{"compound": "CaTm2Ru2", "space_group": "I4/mmm", "system": "(001) surface", "method": "r²SCAN", "E_surf [J m⁻²]": 0.65}
{"compound": "CuGaSnSeS₃", "space_group": "P1, no. 1", "system": "phosphorus substituting for sulfur (P_S)", "method": "r2SCAN, against HSE06's band edges", "donor level below the CBM [eV]": 1.61, "acceptor ionization energy [eV]": 1.02, "deepest defect level measured from the nearest band edge [eV]": 0.88}
{"compound": "Zr2N2Po", "space_group": "P21/m", "system": "temperature: 300", "method": "a constant relaxation time in r2SCAN with spin-orbit coupling", "intrinsic (undoped) thermoelectric power at 300 K [μV/K]": 128}
{"compound": "KLa₄In₂N₃", "space_group": "P2₁/m, no. 11", "method": "r²SCAN", "remark": "the magnetic order is undecided", "magnetic moment per atom [μB per atom]": 0.00}
{"compound": "GaTeCl", "space_group": "Pnma", "method": "DD-r2SCANH with spin-orbit coupling", "computed band-gap energy [eV]": 3.46}
{"compound": "PdAuIn₂", "space_group": "Fm-3m, no. 225", "system": "(311)-oriented surface", "method": "r²SCAN", "E_surf [J m⁻²]": 0.68}
{"compound": "Ba2Sc8Pd7Sb8S2", "space_group": "P-4m2", "method": "r²SCAN", "average volume per atom [Å^3/atom]": 23.3}
{"compound": "RhIrSb", "space_group": "Pnma, no. 62", "system": "(210)-oriented surface", "method": "r²SCAN", "E_surf [J m⁻²]": 1.23}